bare Cu(111) versus hydroxylated wurtzite ZnO(0001), with 5.6 bridging OH per nm², initial uptake of (cyclopentadienyl)tris(dimethylamido)hafnium with no inhibitor, precursor pressure of 10 Pa by transition-state theory on r2SCAN+rVV10 (no better than guessing on published processes) (remark: this method missed its lab check on sticking probabilities; first steps on ideal surfaces, not a film's selectivity; this approach missed its lab check on selectivity; uptake on Cu(111) may be too high) → log10 of the uptake rate on Cu(111) over that on ZnO (150 °C) 0.0, log10 of the uptake rate on Cu(111) over that on ZnO (250 °C) -0.1, log10 of the uptake rate on Cu(111) over that on ZnO (350 °C) -0.8